Simulation summary

With LAK on r²SCAN geometries, we obtain for an O atom (bonded to 3 Ga at 1.87 to 1.91 Å) in reduced-density amorphous InGaZnO4 (ρ = 5.24 g cm⁻³) (defect-free quenched configuration #4) (remark: such values missed their lab check; a learned potential made the glass) a nuclear quadrupole coupling constant C_Q of ¹⁷O of 5.36 MHz.

With LAK on r²SCAN geometries, we obtain for an O atom (bonded to 3 In and 1 Zn; 2.93 Å from the defect) at interstitial H (charge +1; as a hydroxyl; nearest metals Zn at 2.4 Å, In at 2.7 Å, Ga at 2.8 Å, In at 2.8 Å and Zn at 3.0 Å) in amorphous indium gallium zinc oxide with an atomic ratio of In:Ga:Zn = 5:1:3 (remark: such values missed their lab check; a learned potential made the glass) a nuclear quadrupole coupling constant C_Q of ¹⁷O of 2.55 MHz.

Calculations on an O atom (bonded to 2 In and 1 Ga at 1.88 to 2.19 Å) in amorphous indium gallium zinc oxide with an atomic ratio of In:Ga:Zn = 1:1:2 (defect-free quenched configuration #2) with r²SCAN with semicore states (remark: such values missed their lab check; a learned potential made the glass) yield a nuclear quadrupole coupling constant C_Q of ¹⁷O of 4.54 MHz.

With LAK on r²SCAN geometries, we obtain for an O atom (bonded to 3 Zn; 3.62 Å from the defect) at interstitial H (charge -1; as a hydroxyl; nearest metals Ga at 2.3 Å, Zn at 2.4 Å, Zn at 2.7 Å, Zn at 2.8 Å and In at 3.0 Å) in amorphous indium gallium zinc oxide with an atomic ratio of In:Ga:Zn = 1:3:6 (remark: such values missed their lab check; a learned potential made the glass; metals trap two of the electrons, and in HSE06 such forms are almost never as stable as charge +1) a nuclear quadrupole coupling constant C_Q of ¹⁷O of 3.84 MHz.

With LAK on r²SCAN geometries, we obtain for an O atom (bonded to 3 Ga; 3.12 Å from the defect) at interstitial H (charge -1; as a hydroxyl; nearest metals Ga at 2.4 Å, Zn at 2.6 Å, Zn at 2.6 Å, In at 2.8 Å and Ga at 2.9 Å) in amorphous indium gallium zinc oxide with an atomic ratio of In:Ga:Zn = 2:2:1 (remark: such values missed their lab check; a learned potential made the glass; it may ionize in a larger cell; metals trap two of the electrons, and in HSE06 such forms are almost never as stable as charge +1) a nuclear quadrupole coupling constant C_Q of ¹⁷O of 4.36 MHz.

With r2SCAN meta-GGA, we obtain for an O atom (bonded to 2 In and 2 Zn; 3.92 Å from the defect) at an O vacancy holding one H (charge +1; as H on metal; the missing O was bonded to 2 In and 2 Zn; nearest metals Zn at 2.0 Å, Zn at 2.1 Å, In at 2.1 Å, In at 2.4 Å and Zn at 3.4 Å) in amorphous In-Zn mixed oxide with a molar In-to-Zn ratio of 1:2 (remark: such values missed their lab check; a learned potential made the glass) a nuclear quadrupole coupling constant C_Q of ¹⁷O of -1.91 MHz and a ηQ of 0.54.

With r2SCAN meta-GGA, we obtain for an O atom (bonded to 1 In and 3 Zn; 3.70 Å from the defect) at an O vacancy holding two H (charge 0; as two H on metals; the missing O was bonded to 2 In and 2 Zn; nearest metals Zn at 1.9 Å, In at 2.2 Å, Zn at 2.5 Å, In at 2.5 Å and Zn at 3.0 Å) in amorphous indium gallium zinc oxide with an atomic ratio of In:Ga:Zn = 3:1:1 (remark: such values missed their lab check; a learned potential made the glass) a nuclear quadrupole coupling constant C_Q of ¹⁷O of 1.15 MHz and a ηQ of 0.86.

With r2SCAN meta-GGA, we obtain for an O atom (bonded to 2 In, 1 Ga and 1 Zn; 2.94 Å from the defect) at an O vacancy (charge 0; the missing O was bonded to 2 In, 1 Ga and 1 Zn; nearest metals Ga at 1.3 Å, In at 2.0 Å, In at 2.4 Å, Zn at 2.5 Å and In at 3.5 Å) in amorphous In-Ga-Zn oxide (In:Ga:Zn = 4:1:1) (remark: such values missed their lab check; a learned potential made the glass) a nuclear quadrupole coupling constant C_Q of ¹⁷O of 1.58 MHz and a ηQ of 0.18.

With LAK on r²SCAN geometries, we obtain for an O atom (bonded to 3 Ga; 3.35 Å from the defect) at an O vacancy (charge 0; the missing O was bonded to 2 Ga and 1 Zn; nearest metals Ga at 1.5 Å, Ga at 1.6 Å, Zn at 2.1 Å, Zn at 3.4 Å and Ga at 3.5 Å) in amorphous In-Ga-Zn oxide (In:Ga:Zn = 1:2:1) (remark: such values missed their lab check; a learned potential made the glass) a nuclear quadrupole coupling constant C_Q of ¹⁷O of 5.42 MHz.

With HSE06 on r²SCAN geometries, we obtain for an O atom (bonded to 2 In, 1 Ga and 1 Zn at 1.85 to 2.34 Å) in amorphous indium gallium zinc oxide with an atomic ratio of In:Ga:Zn = 3:1:2 (defect-free quenched configuration #6) (remark: such values missed their lab check; a learned potential made the glass) a nuclear quadrupole coupling constant C_Q of ¹⁷O of -2.24 MHz.

Calculations on an O atom (bonded to 2 In and 2 Zn at 2.07 to 2.18 Å) in amorphous indium gallium zinc oxide with an atomic ratio of In:Ga:Zn = 2:1:1 (defect-free quenched configuration #5) with r²SCAN with semicore states (remark: such values missed their lab check; a learned potential made the glass) yield a nuclear quadrupole coupling constant C_Q of ¹⁷O of -3.40 MHz.

With r²SCAN with semicore states, we obtain for an O atom (bonded to 2 Ga and 1 Zn at 1.85 to 2.01 Å) in amorphous indium gallium zinc oxide with an atomic ratio of In:Ga:Zn = 10:1:1 (defect-free quenched configuration #2) (remark: such values missed their lab check; a learned potential made the glass) a nuclear quadrupole coupling constant C_Q of ¹⁷O of 4.26 MHz.

Calculations on an O atom (neighbours Ga at 1.92 Å (which has 3 O), Ga at 1.92 Å (4 O), Zn at 1.99 Å (4 O), In at 2.36 Å (6 O); 2.85 Å from the defect) at an O vacancy holding one H (charge -1; as H on metal; the missing O was bonded to 1 In, 1 Ga and 2 Zn; nearest metals Ga at 1.7 Å, Zn at 2.1 Å, In at 2.5 Å, Zn at 2.9 Å and Zn at 3.5 Å) in amorphous In-Ga-Zn oxide (In:Ga:Zn = 4:2:3) with LAK on r²SCAN geometries (remark: such values missed their lab check; a learned potential made the glass; it may ionize in a larger cell; metals trap two of the electrons, and in HSE06 such forms are almost never as stable as charge +1) yield a nuclear quadrupole coupling constant C_Q of ¹⁷O of 4.03 MHz and a ηQ of 0.79.

Calculations on an O atom (neighbours Ga at 1.92 Å (which has 5 O), Zn at 1.98 Å (5 O), Zn at 1.98 Å (4 O), Ga at 2.14 Å (4 O); 2.7 Å from the defect) at an O vacancy (charge 0; the missing O was bonded to 1 In, 1 Ga and 2 Zn; nearest metals Ga at 1.7 Å, In at 1.9 Å, Zn at 2.0 Å, Zn at 2.6 Å and Ga at 2.8 Å) in amorphous indium gallium zinc oxide with an atomic ratio of In:Ga:Zn = 2:1:3 with HSE06 on r²SCAN geometries (remark: such values missed their lab check; a learned potential made the glass; it may ionize in a larger cell) yield a nuclear quadrupole coupling constant C_Q of ¹⁷O of 2.91 MHz and a ηQ of 0.27.

With HSE06 on r²SCAN geometries, we obtain for an O atom (bonded to 4 Zn; 3.73 Å from the defect) at interstitial H (charge -1; as a hydroxyl; nearest metals Zn at 2.3 Å, Zn at 2.4 Å, Zn at 2.4 Å, Zn at 2.5 Å and In at 2.8 Å) in amorphous In-Zn mixed oxide with a molar In-to-Zn ratio of 1:5 (remark: such values missed their lab check; a learned potential made the glass; it may ionize in a larger cell; metals trap two of the electrons, and in HSE06 such forms are almost never as stable as charge +1) a nuclear quadrupole coupling constant C_Q of ¹⁷O of 2.77 MHz.

Calculations on an O atom (bonded to 1 In and 2 Ga; 3.98 Å from the defect) at an O vacancy holding one H (charge +1; as H on metal; the missing O was bonded to 1 Ga and 3 Zn; nearest metals Ga at 1.7 Å, Zn at 2.1 Å, Zn at 2.1 Å, Zn at 2.3 Å and Ga at 3.0 Å) in amorphous In-Ga-Zn oxide (In:Ga:Zn = 1:3:2) with HSE06 on r²SCAN geometries (remark: such values missed their lab check; a learned potential made the glass) yield a nuclear quadrupole coupling constant C_Q of ¹⁷O of 4.94 MHz.